Computed values

K2AlGaSe4 (C2) | SCAN+rVV10 | electron band mass 0.29 m_0
ordered Mg0.5Zn0.5S (I-42d, no. 122), (110) surface, 3.9 Å film | r2SCAN | surface energy 0.5 J/m2
TaW (Fd-3m), (110) surface, 6.8 Å film | HSE06 | vacuum work function 4.9 eV
1T-TaS2 (P-3m1, no. 164) | r²SCAN+D3(BJ) | a 3.363 Å | c-axis lattice parameter 5.925 Å; vs observed: a = 3.35, c = 5.9 Å (1T)
Ti3Nb3Si4 (Amm2, no. 38), V_Si^{0} (site 3 of 3), 30-atom cell | mBEEF | near-Fermi-level density of states (DOS, window half-width ≈ 0.4 eV) 0.558 states/eV per atom
La6YS8 (I4/mmm, no. 139), V_S^{0} (6-fold site), 30-atom cell | r²SCAN+SOC | near-Fermi-level density of states (DOS, window half-width ≈ 0.4 eV) 0.431 states/eV per atom
Ge11Si (Pm, no. 6), V_Si^{0}, 48-atom cell, Si-rich | r2SCAN (remark: doubtful) | formation enthalpy 2.9 eV
TaNbSn (I4mm, no. 107), (100) surface, 3.5 Å film | HISS+SOC | calculated band-gap energy 0.0 eV